{"compound": "uncovered (111) face of rhodium", "system": "surface Rh atom (bonded to H and 9 Rh, and to Si of the adsorbate; 0.1 Å above the adsorbate-free surface's top heavy atom; one of 3 alike) beside reacted SiH3(NiPr2) (split into C6H14NSi (on Rh) and 3 × H (on Rh)), adsorbed at a surface density of 1.01 × 10¹⁴ per cm²", "method": "r²SCAN on r²SCAN+rVV10 geometries", "remark": "other products may be lower", "ground-state QTAIM charge of Rh [e]": -0.32, "Bader charge of Rh with the core hole (hole charge included) [e]": -0.36}